Simulation summary

| crystal | space group | system | theory | remark | ⁵³Cr A-tensor principal component of smallest magnitude [MHz] | ⁵³Cr principal hyperfine coupling constant (intermediate in magnitude) [MHz] | ⁵³Cr hyperfine tensor eigenvalue with the largest absolute value [MHz] | core-polarization contribution to the ⁵³Cr isotropic hyperfine constant [MHz] |
|---|---|---|---|---|---|---|---|---|
| IGZO | P2/m | Cr atom occupying a Ga lattice site, Ga and Zn ordered in rows, charge +1, spin 1, about Cs symmetry, nucleus: Cr with 5 O at 1.75 to 2.09 Å, part of the defect and with the most spin | HSE06 hybrid DFT | transition-metal guests' couplings missed their lab check; the orbital term is left out, and may be large | 2.38 | 37.4 | 39.0 | 54.9 |
| diamond cubic Si | Fd-3m | Al on Si's site next to interstitial Cr, charge +1, spin 2, about Cs symmetry, nucleus: Cr with 1 Al at 2.48 Å and 9 Si at 2.53 to 2.83 Å, part of the defect and with the most spin | HSE06 hybrid DFT | transition-metal guests' couplings missed their lab check; the orbital term is left out, and may be large | 11.2 | 20.7 | 20.8 | 49.4 |